According to rev-vdW-DF2, Mo((CH3)3CN)2Cl2 adsorbed on Mo(110) precovered with 6.8 N per nm² (simulation cell of 1.75 nm² in the surface plane) (remark: the surface itself rearranges; the layer rearranges into a higher form than its reference, and a lower one may exist; it may split as it lands) has a longest Mo–Cl bond in the adsorbed species of 2.85 angstrom.